Simulation summary

trigonal MoSSe in P3m1 was studied in PBE0@PBE, where its calculated lowest direct band-gap energy E_dir equals 2.084 eV.